| crystal | symmetry | case | functional | result |
|---|---|---|---|---|
| orthorhombic NbPO5 | No. 62 | +1% [100] uniaxial strain | PET-OMat-S+D3(BJ) (machine-learned potential) | E(ε) − E(0) 0.762 meV atom⁻¹; uniaxial stress σ (positive in tension) 1.648 GPa |
| InAlPAs | No. 156 | +4.5% uniaxial deformation along [11-20], cell otherwise fixed | GFN1-xTB (tight binding) | minimum optical phonon frequency ω_min at the Γ point (imaginary modes negative) 35.35 1/cm |